Computed values

According to DFT (r2SCAN), the InGaP2(001)–Sr interface has an energy per unit interface area of -2.75 J/m^2.
According to r²SCAN+rVV10, the defect chalcopyrite ZnIn2Te4(001)/cuprite Cu2O(110) interface, fit 2 has a work of separation of 1.11 J/m^2, a minimum interfacial distance of 2.19 angstrom and an interface dipole of -0.00267 eV.